First-principles data

Formula	Space group	Case	Theory	Work function [eV]
V₂Mo₂C₃	C2/m, No. 12	(311̄) slab	r²SCAN	4.2